Computed values

| formula | space group | functional | remark | density of states within about 0.2 eV of the Fermi level [states/eV per atom] | shear modulus (Hill average) [GPa] | Young's modulus (Hill average) [GPa] | elastic constant C11 [GPa] | elastic constant C12 [GPa] | elastic constant C13 [GPa] |
|---|---|---|---|---|---|---|---|---|---|
| Pt3S2Se4 | P-3m1, No. 164 | HSE06+D3(BJ) | doubtful: it relaxed to a cell whose proportions differ from the given one's by over 8% | 0.146 | 52.36 | 125.6 | 241.0 | 68.05 | 42.97 |